| Formula | Case | Theory | Remark | −E_form per atom of the adsorbed cluster, relative to isolated adatoms (positive = stable) [eV] | Reaction energy for cluster(N) → cluster(N−1) + isolated adatom, all adsorbed [eV] |
|---|---|---|---|---|---|
| Mg_2 on clean Ti-terminated TiN(111) | putative global minimum, unreacted with the surface | PBEsol | the same calculation in r2SCAN+rVV10 missed its lab check; the program warned about an electronic state; the slab's magnetism may be an artefact | 0.01 | 0.02 |